Calculations on AlIn3Ga2Sb6 (space group P1) with PET-OMAD-S (machine-learned potential) yield an E$_{f}$ of -0.09 eV atom⁻¹. Calculations on N$_{2}$SSc$_{3}$ (space group Immm) with PBE yield an E$_{f}$ of -1.79 eV atom⁻¹. Calculations on AlGaInO$_{6}$Sc (space group Cm) with SevenNet-l3i5 (machine-learned potential) yield an E$_{f}$ of -2.48 eV atom⁻¹. With PET-MAD-S 1.6 (machine-learned potential), we obtain for stannite Cu2CdGeSe4 (space group I-42m) an E$_{f}$ of -0.42 eV atom⁻¹. Calculations on Ge2Si5C (space group I-4) with PBE yield an E$_{f}$ of 0.10 eV atom⁻¹. With PBE, we obtain for CdHg$_{5}$SSe$_{5}$ (space group Pm) an E$_{f}$ of -0.27 eV atom⁻¹. Calculations on MoSi$_{6}$W$_{2}$ (space group Immm) with PBE yield an E$_{f}$ of -0.39 eV atom⁻¹. With PET-OMat-S (machine-learned potential), we obtain for an isolated sheet of 2H beta-GaSe (1 monolayer) (remark: doubtful: it includes the strain energy of another functional's geometry) an E$_{f}$ of -0.58 eV atom⁻¹. Calculations on an isolated sheet of BiSbTe$_{3}$ (space group P2/m) (1 monolayer) with PBE (remark: doubtful: it includes the strain energy of another functional's geometry) yield an E$_{f}$ of -0.16 eV atom⁻¹. Calculations on HfZr2N3 (space group Immm) with SevenNet-l3i5 (machine-learned potential) yield an E$_{f}$ of -1.75 eV atom⁻¹. Calculations on C$_{2}$Hf$_{2}$OTi (space group I4/mmm) with MACE-MPA-0 (machine-learned potential) yield an E$_{f}$ of -1.56 eV atom⁻¹. With rev-vdW-DF2, we obtain for an isolated sheet of BiBr$_{2}$CrS$_{2}$ (space group Pmm2) (1 monolayer) an E$_{f}$ of -0.65 eV atom⁻¹.